Simulation summary

Task: estimate the r²SCAN with spin–orbit coupling result for K5LiBi2 in P63/mmc.
Answer: valence spin splitting 0.00 meV, valence spin splitting coefficient α 0.00 eV Å, conduction spin splitting 0.00 meV and conduction spin splitting coefficient α 0.00 eV Å

Q: What does r²SCAN with spin–orbit coupling give for SnNa8Si6O18 in R-3m?
A: The valence spin splitting is 0.00 meV, the valence spin splitting coefficient α is 0.00 eV Å, the conduction spin splitting is 0.00 meV and the conduction spin splitting coefficient α is 0.00 eV Å.

Task: estimate the r²SCAN with spin–orbit coupling result for CaBaSe2 in P4/nmm.
Answer: valence spin splitting 0.00 meV, valence spin splitting coefficient α 0.00 eV Å, conduction spin splitting 0.00 meV and conduction spin splitting coefficient α 0.00 eV Å

Q: What does r²SCAN with spin–orbit coupling give for BaTlSeBr in R-3m?
A: The valence spin splitting is 0.00 meV, the valence spin splitting coefficient α is 0.00 eV Å, the conduction spin splitting is 0.00 meV and the conduction spin splitting coefficient α is 0.00 eV Å.

Task: estimate the r²SCAN with spin–orbit coupling result for C12H38B4N2O6 in P-1.
Answer: valence spin splitting 0.00 meV, valence spin splitting coefficient α 0.00 eV Å, conduction spin splitting 0.00 meV and conduction spin splitting coefficient α 0.00 eV Å

Task: estimate the r²SCAN with spin–orbit coupling result for C10H16N2S2 in C2/c.
Answer: valence spin splitting 0.00 meV, valence spin splitting coefficient α 0.00 eV Å, conduction spin splitting 0.00 meV and conduction spin splitting coefficient α 0.00 eV Å

Q: What does r²SCAN with spin–orbit coupling give for C14H15Br2NO in P-1?
A: The valence spin splitting is 0.00 meV, the valence spin splitting coefficient α is 0.00 eV Å, the conduction spin splitting is 0.00 meV and the conduction spin splitting coefficient α is 0.00 eV Å.

Q: What does r²SCAN with spin–orbit coupling give for HgKIBr2 in P2_1/m?
A: The valence spin splitting is 0.00 meV, the valence spin splitting coefficient α is 0.00 eV Å, the conduction spin splitting is 0.00 meV and the conduction spin splitting coefficient α is 0.00 eV Å.

Task: estimate the r²SCAN with spin–orbit coupling result for PtGeTe in P2_13.
Answer: valence spin splitting 28 meV and conduction spin splitting 60 meV

Task: estimate the r²SCAN with spin–orbit coupling result for C22H44N2O4 in P-1.
Answer: valence spin splitting 0.00 meV, valence spin splitting coefficient α 0.00 eV Å, conduction spin splitting 0.00 meV and conduction spin splitting coefficient α 0.00 eV Å

Task: estimate the r²SCAN with spin–orbit coupling result for Na2In2B2P4O18H2 in P2_1/c.
Answer: valence spin splitting 0.00 meV, valence spin splitting coefficient α 0.00 eV Å, conduction spin splitting 0.00 meV and conduction spin splitting coefficient α 0.00 eV Å

Task: estimate the r²SCAN with spin–orbit coupling result for CdZn2P2O8 in P-1.
Answer: valence spin splitting 0.00 meV, valence spin splitting coefficient α 0.00 eV Å, conduction spin splitting 0.00 meV and conduction spin splitting coefficient α 0.00 eV Å